GGA-PBEsol run on t-ZrO2:Al (P42/nmc) with 6.25% Al on the cation sublattice and 1.56% charge-compensating V_O on the O sublattice, epitaxially strained to the (111) plane of the polar phase at 0% biaxial strain, in its own lowest-energy orientation, single Zr30Al2O63 SQS (remark: not checked against measurements) finished: ⟨ε∞⟩ = 5.41
rev-vdW-DF2//r²SCAN+rVV10 run on SiH3(NMe2) adsorbed on fluorinated monoclinic HfO2(001), with 7.6 bridging F per nm², coverage 0.95 per nm², reacted: split into SiC2H8N (on Hf and O) and H (on Hf), 1 Si-H bond opened (remark: not checked against measurements; one of several forms of this termination; the surface is metastable, as it has a lower form; other products may be lower) finished: reactive adsorption energy from the gas (negative if exothermic) = -1.05 eV
ωB97M-V//r²SCAN+rVV10 run on OH-terminated amorphous Ta2O5 (4.7 OH nm⁻²), reaction [C5H7O2]* + Ru(EtCp)2 → EtCp* + [C5H7O2]Ru(EtCp)* (Ru(EtCp)2 = bis(ethylcyclopentadienyl)ruthenium) at a full inhibitor layer of acetylacetone (enol) (bound by Hacac + OH* → C5H7O2* + H2O; 3.1 per nm²), 1.27 nm² surface unit cell (remark: not checked against measurements; a higher saddle may lie on the way; from a constrained structure, not a true saddle; one patch of a glass that a learned potential made; the constraint may raise the top; the slab has a lower form) finished: TS energy relative to separated reactants = 3.59 eV
r²SCAN on HSE06 geometries run on beta-gallia, N(O)–C(O), charge 0, spin 1/2, on the O site with 3 Ga at a mean 1.87 Å and the O site with 3 Ga at a mean 1.87 Å, about Cs symmetry, nucleus: Ga with 3 O at 1.83 to 1.84 Å and 1 N at 1.97 Å, 2.75 Å from the atom with the most spin, mean of 2 alike (remark: this charge is never the stable one; the isotropic part lacks core polarization; in a test radical the isotropic part was over 25% off the all-electron value) finished: ⁶⁹Ga isotropic hyperfine coupling = 189 MHz, b(⁶⁹Ga) (axial hf term, A∥ = a + 2b) = 11.8 MHz
rev-vdW-DF2//r²SCAN+rVV10 run on pristine TiN(100), tricarbonyl(trimethylenemethane)ruthenium adsorbed on a full inhibitor layer of 3-hexyne (bound by hexyne → C6H9* + ½ H2; 2.8 per nm²), less one molecule per cell,, 1.78 nm² surface unit cell (remark: not checked against measurements; its electronic state is in doubt) finished: non-dissociative adsorption energy (negative if bound) = -0.69 eV
LAK on r²SCAN geometries run on amorphous InZnO_x (In/Zn = 1/1), O atom (bonded to 2 In and 2 Zn; 3.74 Å from the defect) at an O vacancy (charge 0; the missing O was bonded to 3 In and 1 Zn; nearest metals In at 2.0 Å, In at 2.4 Å, Zn at 2.6 Å, In at 2.8 Å and Zn at 3.4 Å) (remark: such values missed their lab check; a learned potential made the glass) finished: C_Q(¹⁷O) = -1.07 MHz
HSE run on BN (F-43m), F on N's site, charge +2 finished: diagonal element of the isotropic on-site force-constant matrix of F = 9.6 eV/Å²
r²SCAN+rVV10 run on layered hexagonal (held flat) Al0.75Sc0.25N with Gd on 2.08% of the cation sites, stress-free, one quasi-random Al35Sc12GdN48 cell (remark: not checked against measurements) finished: relative energy (wurtzite phase = 0) = 123.9 meV per formula unit